Calculated properties

Compound; Symmetry; Case; Functional; Isotropic ¹¹B hyperfine coupling constant [MHz]; Axial part b of the boron-11 hyperfine tensor (where A∥ = a + 2b) [MHz]; Boron-11 quadrupole coupling constant (QCC) [MHz]; Voronoi spin population of the atom [electrons]
h-BN; P6₃/mmc, No. 194; O-on-N substitution complexed with a H interstitial defect, at the measured lattice, charge +1, spin 1/2, about Cs symmetry, nucleus: B with 3 N at 1.44 to 1.46 Å, 2.35 Å from the atom with the most spin, mean of 2 alike; DD-PBE0 on HSE06 geometries; -3.69; 1.19; 3.73; 0.004